First-principles data

## MnCo (11-20) in P-6m2, 4.9 Å thin film
r²SCAN results
remark: doubtful: it includes the strain energy of another functional's geometry
surface energy: 1.5 J/m²

## alpha-quartz GeO₂ (0001), 9.5 Å thin film
PBEsol results
surface energy: 0.6 J/m²

## wurtzite CdS in P63mc, (11-20) surface, 10.5 Å film
SCAN results
remark: doubtful: it includes the strain energy of another functional's geometry
surface energy: 0.4 J/m²

## orthorhombic IrSi (001), 9.4 Å thin film
PBEsol results
surface energy: 2.5 J/m²